AsMgRh [No. 129] / DFT (r2SCAN) / imaginary part of the interband dielectric function at 0.5 eV: 38 / imaginary part of the interband dielectric function at 0.75 eV: 36 / imaginary part of the interband dielectric function at 1 eV: 30 / imaginary part of the interband dielectric function at 1.25 eV: 23 / imaginary part of the interband dielectric function at 1.5 eV: 11 / imaginary part of the interband dielectric function at 2 eV: 6.2
NSnZr6 [No. 148] / DFT (r2SCAN) / imaginary part of the interband dielectric function at 3 eV: 15 / imaginary part of the interband dielectric function at 5 eV: 7.4
Au2RhIn [P4/mmm] / DFT (r2SCAN) / imaginary part of the interband dielectric function at 0.5 eV: 24 / imaginary part of the interband dielectric function at 0.75 eV: 21 / imaginary part of the interband dielectric function at 1 eV: 29 / imaginary part of the interband dielectric function at 1.25 eV: 27 / imaginary part of the interband dielectric function at 1.5 eV: 22 / imaginary part of the interband dielectric function at 2 eV: 16
GaNi2Ti [No. 194] / DFT (r2SCAN) / imaginary part of the interband dielectric function at 3 eV: 22 / imaginary part of the interband dielectric function at 5 eV: 6.4
MgIr2Si [Cmcm] / DFT (r2SCAN) / imaginary part of the interband dielectric function at 3 eV: 11 / imaginary part of the interband dielectric function at 5 eV: 9.6
LaPd2Sb [No. 166] / DFT (r2SCAN) / imaginary part of the interband dielectric function at 3 eV: 9.4 / imaginary part of the interband dielectric function at 5 eV: 8.4
CuNi4Ta [No. 216] / DFT (r2SCAN) / imaginary part of the interband dielectric function at 3 eV: 20 / imaginary part of the interband dielectric function at 5 eV: 9.5
B2Ru3U [No. 191] / DFT (r2SCAN) / imaginary part of the interband dielectric function at 3 eV: 20 / imaginary part of the interband dielectric function at 5 eV: 9.5
AlCaSrZn [No. 216] / DFT (r2SCAN) / imaginary part of the interband dielectric function at 0.5 eV: 42 / imaginary part of the interband dielectric function at 0.75 eV: 19 / imaginary part of the interband dielectric function at 1 eV: 12 / imaginary part of the interband dielectric function at 1.25 eV: 12 / imaginary part of the interband dielectric function at 1.5 eV: 13 / imaginary part of the interband dielectric function at 2 eV: 17
Sr2AgIn3Sn4 [P-4m2] / DFT (r2SCAN) / imaginary part of the interband dielectric function at 0.5 eV: 37 / imaginary part of the interband dielectric function at 0.75 eV: 24 / imaginary part of the interband dielectric function at 1 eV: 16 / imaginary part of the interband dielectric function at 1.25 eV: 13 / imaginary part of the interband dielectric function at 1.5 eV: 19 / imaginary part of the interband dielectric function at 2 eV: 29
B4HfZr [No. 71] / DFT (r2SCAN) / imaginary part of the interband dielectric function at 0.5 eV: 18 / imaginary part of the interband dielectric function at 0.75 eV: 23 / imaginary part of the interband dielectric function at 1 eV: 26 / imaginary part of the interband dielectric function at 1.25 eV: 27 / imaginary part of the interband dielectric function at 1.5 eV: 26 / imaginary part of the interband dielectric function at 2 eV: 21
Co4ScSi2 [No. 136] / DFT (r2SCAN) / imaginary part of the interband dielectric function at 0.5 eV: 84 / imaginary part of the interband dielectric function at 0.75 eV: 51 / imaginary part of the interband dielectric function at 1 eV: 34 / imaginary part of the interband dielectric function at 1.25 eV: 29 / imaginary part of the interband dielectric function at 1.5 eV: 35 / imaginary part of the interband dielectric function at 2 eV: 27
NbPd6Sb [P4/mmm] / DFT (r2SCAN) / imaginary part of the interband dielectric function at 3 eV: 20 / imaginary part of the interband dielectric function at 5 eV: 7.3
LuPtSn [P-62m] / DFT (r2SCAN) / imaginary part of the interband dielectric function at 3 eV: 16 / imaginary part of the interband dielectric function at 5 eV: 8.4
PdTcZr2 [No. 225] / DFT (r2SCAN) / imaginary part of the interband dielectric function at 0.5 eV: 34 / imaginary part of the interband dielectric function at 0.75 eV: 31 / imaginary part of the interband dielectric function at 1 eV: 39 / imaginary part of the interband dielectric function at 1.25 eV: 44 / imaginary part of the interband dielectric function at 1.5 eV: 30 / imaginary part of the interband dielectric function at 2 eV: 22
IrPd2Pt3 [No. 12] / DFT (r2SCAN) / imaginary part of the interband dielectric function at 3 eV: 12 / imaginary part of the interband dielectric function at 5 eV: 4.4
half-Heusler LiInSn [F-43m] / DFT (r2SCAN) / imaginary part of the interband dielectric function at 3 eV: 34 / imaginary part of the interband dielectric function at 5 eV: 4.2
Al4Ir2LaRh [No. 166] / DFT (r2SCAN) / imaginary part of the interband dielectric function at 0.5 eV: 37 / imaginary part of the interband dielectric function at 0.75 eV: 40 / imaginary part of the interband dielectric function at 1 eV: 33 / imaginary part of the interband dielectric function at 1.25 eV: 26 / imaginary part of the interband dielectric function at 1.5 eV: 19 / imaginary part of the interband dielectric function at 2 eV: 15
Cr3Si-type PtTa3 / DFT (r2SCAN) / imaginary part of the interband dielectric function at 0.5 eV: 84 / imaginary part of the interband dielectric function at 0.75 eV: 53 / imaginary part of the interband dielectric function at 1 eV: 45 / imaginary part of the interband dielectric function at 1.25 eV: 40 / imaginary part of the interband dielectric function at 1.5 eV: 41 / imaginary part of the interband dielectric function at 2 eV: 35
Au2HfIn [No. 123] / DFT (r2SCAN) / imaginary part of the interband dielectric function at 3 eV: 16 / imaginary part of the interband dielectric function at 5 eV: 7.3
CoCu2Ni2 [No. 164] / DFT (r2SCAN) / imaginary part of the interband dielectric function at 3 eV: 12 / imaginary part of the interband dielectric function at 5 eV: 4.3
Mn2Pd3In [Cmmm] / DFT (r2SCAN) / imaginary part of the interband dielectric function at 0.5 eV: 68 / imaginary part of the interband dielectric function at 0.75 eV: 40 / imaginary part of the interband dielectric function at 1 eV: 33 / imaginary part of the interband dielectric function at 1.25 eV: 26 / imaginary part of the interband dielectric function at 1.5 eV: 24 / imaginary part of the interband dielectric function at 2 eV: 24
CaGe2IrLa [No. 12] / DFT (r2SCAN) / imaginary part of the interband dielectric function at 3 eV: 10 / imaginary part of the interband dielectric function at 5 eV: 8.6
Ca2Ge3MgPd4 [No. 115] / DFT (r2SCAN) / imaginary part of the interband dielectric function at 0.5 eV: 77 / imaginary part of the interband dielectric function at 0.75 eV: 47 / imaginary part of the interband dielectric function at 1 eV: 29 / imaginary part of the interband dielectric function at 1.25 eV: 21 / imaginary part of the interband dielectric function at 1.5 eV: 19 / imaginary part of the interband dielectric function at 2 eV: 9.8
cubic perovskite NbO3Sr / DFT (r2SCAN) / imaginary part of the interband dielectric function at 0.5 eV: 1.1 / imaginary part of the interband dielectric function at 0.75 eV: 0.29 / imaginary part of the interband dielectric function at 1 eV: 0.12 / imaginary part of the interband dielectric function at 1.25 eV: 0.05 / imaginary part of the interband dielectric function at 1.5 eV: 0.02 / imaginary part of the interband dielectric function at 2 eV: 0.00
TaNb14Pd [Cmmm] / DFT (r2SCAN) / imaginary part of the interband dielectric function at 0.5 eV: 132 / imaginary part of the interband dielectric function at 0.75 eV: 74 / imaginary part of the interband dielectric function at 1 eV: 48 / imaginary part of the interband dielectric function at 1.25 eV: 33 / imaginary part of the interband dielectric function at 1.5 eV: 27 / imaginary part of the interband dielectric function at 2 eV: 23
CuNiTe4 [No. 12] / DFT (r2SCAN) / imaginary part of the interband dielectric function at 3 eV: 7.6 / imaginary part of the interband dielectric function at 5 eV: 4.8
AgCa3O4 [No. 221] / DFT (r2SCAN) / imaginary part of the interband dielectric function at 3 eV: 0.28 / imaginary part of the interband dielectric function at 5 eV: 2.3
MgN4ScZr2 [No. 74] / DFT (r2SCAN) / imaginary part of the interband dielectric function at 3 eV: 2.9 / imaginary part of the interband dielectric function at 5 eV: 3.4
BaIrZn3 [No. 74] / DFT (r2SCAN) / imaginary part of the interband dielectric function at 0.5 eV: 21 / imaginary part of the interband dielectric function at 0.75 eV: 20 / imaginary part of the interband dielectric function at 1 eV: 17 / imaginary part of the interband dielectric function at 1.25 eV: 12 / imaginary part of the interband dielectric function at 1.5 eV: 7.6 / imaginary part of the interband dielectric function at 2 eV: 9.7
BiCaLa2N [No. 123] / r²SCAN+rVV10 / imaginary part of the interband dielectric function at 3 eV: 8.4 / imaginary part of the interband dielectric function at 5 eV: 8.6
AlSe2Sn [No. 140] / r²SCAN+rVV10 / imaginary part of the interband dielectric function at 3 eV: 5.4 / imaginary part of the interband dielectric function at 5 eV: 7.9